Simulation summary

3C-silicon carbide [F-43m], sodium on the silicon site, neutral defect with 3 unpaired electrons, concentration 1 × 10²⁰ cm⁻³ by HSE06 (partly with r2SCAN force constants) + T-matrix and Boltzmann transport (remark: the same calculation in r2SCAN missed its lab check; leaves out scattering by the defect's spin or reorientation; the change in the bonds probably reaches beyond the atoms calculated; from a small supercell, whose images affect the defect strongly) => average phonon-defect relaxation rate 1/τ at 2 THz, force-constant change only 0.59 ns⁻¹, average phonon-defect relaxation rate 1/τ at 3 THz, force-constant change only 4.3 ns⁻¹, average phonon-defect relaxation rate 1/τ at 4 THz, force-constant change only 44 ns⁻¹, average phonon-defect relaxation rate 1/τ at 6 THz, force-constant change only 100 ns⁻¹, average phonon-defect relaxation rate 1/τ at 8 THz, force-constant change only 120 ns⁻¹, average phonon-defect relaxation rate 1/τ at 12 THz, force-constant change only 120 ns⁻¹